DFT results

C11b tungsten disilicide, (001) face, film thickness 3.9 Å by PBE -> mean distance to the nearest neighbour 2.537 Å, distance between the film's outermost nuclei 2.503 Å, shortest distance between two atoms 2.504 Å
Ni2AgSn (Fm-3m), (110) face, film thickness 6.5 Å by PBEsol -> mean distance to the nearest neighbour 2.582 Å, distance between the film's outermost nuclei 4.500 Å, shortest distance between two atoms 2.516 Å
ScSbSe2Te (R3m), atomically thin sheet, N = 3 layers by PBE+D3(BJ) -> mean distance to the nearest neighbour 2.763 Å, height between the outermost atoms 25.99 Å, mean spacing of the layers 9.601 Å
MnNbP2 (P-3m1), (10-10) face, film thickness 5.7 Å by PBE -> mean distance to the nearest neighbour 2.393 Å, distance between the film's outermost nuclei 5.042 Å, shortest distance between two atoms 2.369 Å
silver, (001) thin film, t ≈ 8 Å, outermost Ag atoms replaced with Pd by PBEsol -> mean distance to the nearest neighbour 2.762 Å, height between the outermost atoms 5.760 Å, distance from a replaced site to the nearest atom of the rest of the film 2.762 Å
Sr2HfZrO6 (I4/m), (100) face, film thickness 5.8 Å by PBE -> mean distance to the nearest neighbour 2.099 Å, distance between the film's outermost nuclei 4.773 Å, shortest distance between two atoms 1.924 Å
Ti4AgCu (P4/mmm), (110) face, film thickness 6.2 Å by PBEsol -> mean distance to the nearest neighbour 2.663 Å, distance between the film's outermost nuclei 4.011 Å, shortest distance between two atoms 2.550 Å
AlCu (P-6m2), (11-20) surface, 4.1 Å film by PBEsol -> mean distance to the nearest neighbour 2.444 Å, distance between the film's outermost nuclei 2.869 Å, shortest distance between two atoms 2.385 Å
TiNbC2 (R-3m), (10-10) face, film thickness 3.6 Å by PBE -> mean distance to the nearest neighbour 2.058 Å, distance between the film's outermost nuclei 2.307 Å, shortest distance between two atoms 2.041 Å
VCoSi (F-43m), (110) surface, 9.5 Å film by r2SCAN -> mean distance to the nearest neighbour 2.267 Å, distance between the film's outermost nuclei 7.537 Å, shortest distance between two atoms 2.232 Å
lead, (0001) thin film, t ≈ 12 Å, outermost Pb atoms replaced with Li by PBE -> mean distance to the nearest neighbour 3.067 Å, height between the outermost atoms 7.383 Å, distance from a replaced site to the nearest atom of the rest of the film 3.067 Å
PdSeS (P2_1/c), (010) face, film thickness 11.5 Å by PBEsol -> mean distance to the nearest neighbour 2.266 Å, distance between the film's outermost nuclei 10.58 Å, shortest distance between two atoms 2.080 Å
MoSeTe (P3m1), atomically thin sheet, N = 3 layers by rev-vdW-DF2 -> mean distance to the nearest neighbour 2.610 Å, height between the outermost atoms 17.07 Å, mean spacing of the layers 6.786 Å
CuAu2 (C2/c), (001) face, film thickness 4.6 Å by PBEsol -> mean distance to the nearest neighbour 2.661 Å, distance between the film's outermost nuclei 2.409 Å, shortest distance between two atoms 2.597 Å
IrNiSi2 (Pmn21), (100) surface, 12.2 Å film by PBE -> mean distance to the nearest neighbour 2.332 Å, distance between the film's outermost nuclei 10.27 Å, shortest distance between two atoms 2.257 Å
rutile TiO2 (P42/mnm), (100) surface, 11.5 Å film by PBEsol -> mean distance to the nearest neighbour 1.874 Å, distance between the film's outermost nuclei 11.09 Å, shortest distance between two atoms 1.835 Å